single quintuple layer of In$_2$SeTe$_2$ in the α-In$_2$Se$_3$ type with Se-In-Te-In-Te atomic sheets from the bottom, relaxed from a polar start, tetrahedral metal below and octahedral metal above by LDA (remark: not checked against measurements; rough, as the gap is nearly or fully closed; another form is lower than the polar one) => thickness between the outermost atomic planes 7.16 Å, middle anion height relative to the mean metal height, up positive 0.459 Å, OOP 2D polarization (positive when pointing up) -5.96 pC/m, electrostatic potential difference (top vacuum minus bottom vacuum) -0.673 V